Computed values

gallium mononitride (GaN), complex of In substituting for Ga and a vacant N site, charge 0, spin 1/2, about Cs symmetry, nucleus: N with 4 Ga at 1.93 to 1.95 Å, 1.95 Å from the atom with the most spin by r2SCAN on HSE06 geometries (remark: in a test radical the isotropic part was over 25% off the all-electron value) → isotropic hyperfine parameter A_iso of ¹⁴N 38.5 MHz, dipolar hyperfine coupling T of ¹⁴N (A∥ = A_iso + 2T) 4.04 MHz
wurtzite AlN in P63mc, C on N's site next to Ti on Al's site, charge -1, spin 1/2, about Cs symmetry, nucleus: N with 3 Al at 1.85 to 1.86 Å and 1 Ti at 2.10 Å, 2.1 Å from the atom with the most spin by r2SCAN on HSE06 geometries (remark: in a test radical the isotropic part was over 25% off the all-electron value) → isotropic hyperfine parameter A_iso of ¹⁴N -1.57 MHz, dipolar hyperfine coupling T of ¹⁴N (A∥ = A_iso + 2T) 1.42 MHz
c-boron nitride, complex of C substituting for B and an interstitial H atom, charge +1, spin 1/2, about C3v symmetry, nucleus: N with 4 B at 1.53 to 1.57 Å, 3.69 Å from the atom with the most spin, mean of 3 alike by HSE06 → isotropic hyperfine parameter A_iso of ¹⁴N 3.32 MHz, dipolar hyperfine coupling T of ¹⁴N (A∥ = A_iso + 2T) 0.48 MHz, ¹⁴N nuclear quadrupole coupling constant 0.14 MHz, asymmetry of the EFG tensor 0.55, atomic spin population (Voronoi partitioning) 0.007 electrons, local s-channel spin population (PAW-sphere projection) 0.001 electrons
β-trisilicon tetranitride, complex of B substituting for Si and Hf substituting for Si, charge 0, spin 1/2, about Cs symmetry, nucleus: N with 3 Si at 1.75 to 1.76 Å, 2.82 Å from the atom with the most spin, mean of 2 alike by r2SCAN on HSE06 geometries (remark: in a test radical the isotropic part was over 25% off the all-electron value) → isotropic hyperfine parameter A_iso of ¹⁴N 7.70 MHz, dipolar hyperfine coupling T of ¹⁴N (A∥ = A_iso + 2T) 4.75 MHz
orthorhombic disilicon dinitride oxide (Si2N2O) in #36, Sc substituting for Si, charge 0, spin 1/2, about C1 symmetry, nucleus: N with 3 Si at 1.72 to 1.73 Å, 2.76 Å from the atom with the most spin by r2SCAN on HSE06 geometries (remark: in a test radical the isotropic part was over 25% off the all-electron value) → isotropic hyperfine parameter A_iso of ¹⁴N 2.46 MHz, dipolar hyperfine coupling T of ¹⁴N (A∥ = A_iso + 2T) 2.99 MHz